Compound & Symmetry & Theory & Result \\
\hline
Pd7InBi2Sb2 & C2/m & r²SCAN & interband imaginary permittivity ε″ at 0.5 eV 78; interband imaginary permittivity ε″ at 0.75 eV 51; interband imaginary permittivity ε″ at 1 eV 56; interband imaginary permittivity ε″ at 1.25 eV 50; interband imaginary permittivity ε″ at 1.5 eV 37; interband imaginary permittivity ε″ at 2 eV 20 \\
CoIrAl2 & P4/mmm & r²SCAN & interband imaginary permittivity ε″ at 3 eV 12; interband imaginary permittivity ε″ at 5 eV 6.0 \\
Pd3ZnB & Cc, no. 9 & r²SCAN & interband imaginary permittivity ε″ at 0.5 eV 49; interband imaginary permittivity ε″ at 0.75 eV 37; interband imaginary permittivity ε″ at 1 eV 36; interband imaginary permittivity ε″ at 1.25 eV 27; interband imaginary permittivity ε″ at 1.5 eV 21; interband imaginary permittivity ε″ at 2 eV 15 \\
tetragonal CaPd$_8$Pt$_4$ & I4/mmm & r²SCAN & interband imaginary permittivity ε″ at 0.5 eV 135; interband imaginary permittivity ε″ at 0.75 eV 80; interband imaginary permittivity ε″ at 1 eV 54; interband imaginary permittivity ε″ at 1.25 eV 36; interband imaginary permittivity ε″ at 1.5 eV 27; interband imaginary permittivity ε″ at 2 eV 18 \\
cubic Sc$_3$Rh$_4$Ga$_8$ & Fm$\bar{3}$m & r²SCAN & interband imaginary permittivity ε″ at 3 eV 11; interband imaginary permittivity ε″ at 5 eV 11 \\
La2AuAs & Cmcm & r2SCAN+rVV10 & interband imaginary permittivity ε″ at 0.5 eV 41; interband imaginary permittivity ε″ at 0.75 eV 26; interband imaginary permittivity ε″ at 1 eV 15; interband imaginary permittivity ε″ at 1.25 eV 11; interband imaginary permittivity ε″ at 1.5 eV 10; interband imaginary permittivity ε″ at 2 eV 7.2 \\
monoclinic La$_6$CO$_3$N$_2$ & C2/m & r²SCAN & interband imaginary permittivity ε″ at 3 eV 2.6; interband imaginary permittivity ε″ at 5 eV 3.3 \\
tetragonal Y$_2$SiSe & I4$_1$/amd & r²SCAN & interband imaginary permittivity ε″ at 3 eV 9.5; interband imaginary permittivity ε″ at 5 eV 7.5 \\
monoclinic Sr$_3$In$_4$Sn$_2$ & C2/m & r²SCAN & interband imaginary permittivity ε″ at 0.5 eV 13; interband imaginary permittivity ε″ at 0.75 eV 11; interband imaginary permittivity ε″ at 1 eV 12; interband imaginary permittivity ε″ at 1.25 eV 20; interband imaginary permittivity ε″ at 1.5 eV 30; interband imaginary permittivity ε″ at 2 eV 28 \\
triclinic Pt$_4$Cu$_5$Al & P$\bar{1}$ & r²SCAN & interband imaginary permittivity ε″ at 0.5 eV 52; interband imaginary permittivity ε″ at 0.75 eV 29; interband imaginary permittivity ε″ at 1 eV 24; interband imaginary permittivity ε″ at 1.25 eV 22; interband imaginary permittivity ε″ at 1.5 eV 22; interband imaginary permittivity ε″ at 2 eV 20 \\
monoclinic Mg$_8$Pd$_2$Zn & Cm & r²SCAN & interband imaginary permittivity ε″ at 0.5 eV 138; interband imaginary permittivity ε″ at 0.75 eV 58; interband imaginary permittivity ε″ at 1 eV 30; interband imaginary permittivity ε″ at 1.25 eV 21; interband imaginary permittivity ε″ at 1.5 eV 19; interband imaginary permittivity ε″ at 2 eV 18 \\
tetragonal Ca$_2$Ag$_3$InAl$_4$ & P$\bar{4}$m2 & r²SCAN & interband imaginary permittivity ε″ at 3 eV 12; interband imaginary permittivity ε″ at 5 eV 4.1 \\
tetragonal Y$_2$Rh$_4$Ge$_3$Sb & P$\bar{4}$m2 & r²SCAN & interband imaginary permittivity ε″ at 3 eV 9.8; interband imaginary permittivity ε″ at 5 eV 7.6 \\
triclinic Mg$_2$PtSn$_2$ & P$\bar{1}$ & r²SCAN & interband imaginary permittivity ε″ at 0.5 eV 64; interband imaginary permittivity ε″ at 0.75 eV 37; interband imaginary permittivity ε″ at 1 eV 20; interband imaginary permittivity ε″ at 1.25 eV 15; interband imaginary permittivity ε″ at 1.5 eV 15; interband imaginary permittivity ε″ at 2 eV 19 \\
Hf5Ga3S & P63/mcm & r²SCAN & interband imaginary permittivity ε″ at 0.5 eV 52; interband imaginary permittivity ε″ at 0.75 eV 38; interband imaginary permittivity ε″ at 1 eV 22; interband imaginary permittivity ε″ at 1.25 eV 20; interband imaginary permittivity ε″ at 1.5 eV 21; interband imaginary permittivity ε″ at 2 eV 20 \\
hexagonal LaIr$_3$Ga$_2$ & P6/mmm & r²SCAN & interband imaginary permittivity ε″ at 0.5 eV 18; interband imaginary permittivity ε″ at 0.75 eV 52; interband imaginary permittivity ε″ at 1 eV 47; interband imaginary permittivity ε″ at 1.25 eV 39; interband imaginary permittivity ε″ at 1.5 eV 19; interband imaginary permittivity ε″ at 2 eV 14 \\
orthorhombic LiSr$_2$Si$_3$ & Fddd & r²SCAN & interband imaginary permittivity ε″ at 3 eV 13; interband imaginary permittivity ε″ at 5 eV 7.1 \\
cubic V$_6$CoSi & Pm$\bar{3}$ & r²SCAN & interband imaginary permittivity ε″ at 0.5 eV 91; interband imaginary permittivity ε″ at 0.75 eV 60; interband imaginary permittivity ε″ at 1 eV 64; interband imaginary permittivity ε″ at 1.25 eV 73; interband imaginary permittivity ε″ at 1.5 eV 54; interband imaginary permittivity ε″ at 2 eV 33 \\
tetragonal LiCa$_2$Pt$_4$Si$_3$ & P$\bar{4}$m2 & r²SCAN & interband imaginary permittivity ε″ at 3 eV 8.2; interband imaginary permittivity ε″ at 5 eV 6.4 \\
MnFeZnN & R3m & r²SCAN & interband imaginary permittivity ε″ at 0.5 eV 48; interband imaginary permittivity ε″ at 0.75 eV 55; interband imaginary permittivity ε″ at 1 eV 35; interband imaginary permittivity ε″ at 1.25 eV 29; interband imaginary permittivity ε″ at 1.5 eV 28; interband imaginary permittivity ε″ at 2 eV 18 \\
tetragonal LaTaIr & P4/nmm & r²SCAN & interband imaginary permittivity ε″ at 0.5 eV 33; interband imaginary permittivity ε″ at 0.75 eV 19; interband imaginary permittivity ε″ at 1 eV 15; interband imaginary permittivity ε″ at 1.25 eV 21; interband imaginary permittivity ε″ at 1.5 eV 23; interband imaginary permittivity ε″ at 2 eV 17 \\
orthorhombic Ag$_4$Zn$_2$Al & Cmmm & r²SCAN & interband imaginary permittivity ε″ at 3 eV 9.0; interband imaginary permittivity ε″ at 5 eV 3.5 \\
orthorhombic Mn$_3$NiRh$_4$ & Pmmm & r²SCAN & interband imaginary permittivity ε″ at 0.5 eV 102; interband imaginary permittivity ε″ at 0.75 eV 67; interband imaginary permittivity ε″ at 1 eV 51; interband imaginary permittivity ε″ at 1.25 eV 39; interband imaginary permittivity ε″ at 1.5 eV 32; interband imaginary permittivity ε″ at 2 eV 32 \\
Ba3AgTl2 & Cmmm & r²SCAN & interband imaginary permittivity ε″ at 0.5 eV 36; interband imaginary permittivity ε″ at 0.75 eV 46; interband imaginary permittivity ε″ at 1 eV 40; interband imaginary permittivity ε″ at 1.25 eV 24; interband imaginary permittivity ε″ at 1.5 eV 17; interband imaginary permittivity ε″ at 2 eV 11 \\
rhombohedral Ca$_2$Rh$_3$Ge & R$\bar{3}$m & r²SCAN & interband imaginary permittivity ε″ at 0.5 eV 54; interband imaginary permittivity ε″ at 0.75 eV 50; interband imaginary permittivity ε″ at 1 eV 34; interband imaginary permittivity ε″ at 1.25 eV 29; interband imaginary permittivity ε″ at 1.5 eV 27; interband imaginary permittivity ε″ at 2 eV 21 \\
orthorhombic CrNiRhPt & Pmmm & r²SCAN & interband imaginary permittivity ε″ at 0.5 eV 61; interband imaginary permittivity ε″ at 0.75 eV 39; interband imaginary permittivity ε″ at 1 eV 35; interband imaginary permittivity ε″ at 1.25 eV 34; interband imaginary permittivity ε″ at 1.5 eV 34; interband imaginary permittivity ε″ at 2 eV 40 \\
orthorhombic Ti$_4$C$_2$Se & Cmcm & r²SCAN & interband imaginary permittivity ε″ at 3 eV 11; interband imaginary permittivity ε″ at 5 eV 9.6 \\
hexagonal Zr$_3$GaC$_2$ & P6$_3$/mmc & r²SCAN & interband imaginary permittivity ε″ at 3 eV 13; interband imaginary permittivity ε″ at 5 eV 10 \\
orthorhombic ScCoAl$_4$ & Pmma & r²SCAN & interband imaginary permittivity ε″ at 0.5 eV 24; interband imaginary permittivity ε″ at 0.75 eV 29; interband imaginary permittivity ε″ at 1 eV 37; interband imaginary permittivity ε″ at 1.25 eV 45; interband imaginary permittivity ε″ at 1.5 eV 43; interband imaginary permittivity ε″ at 2 eV 24 \\
tetragonal Zr$_8$Pd$_3$Ag & P4/mmm & r²SCAN & interband imaginary permittivity ε″ at 0.5 eV 38; interband imaginary permittivity ε″ at 0.75 eV 47; interband imaginary permittivity ε″ at 1 eV 42; interband imaginary permittivity ε″ at 1.25 eV 29; interband imaginary permittivity ε″ at 1.5 eV 32; interband imaginary permittivity ε″ at 2 eV 27 \\
orthorhombic La$_6$In$_5$Ga & Cmmm & r²SCAN & interband imaginary permittivity ε″ at 3 eV 9.5; interband imaginary permittivity ε″ at 5 eV 5.5 \\
orthorhombic Sc$_{11}$Pd$_4$Al$_9$ & Cmmm & r²SCAN & interband imaginary permittivity ε″ at 3 eV 12; interband imaginary permittivity ε″ at 5 eV 8.3 \\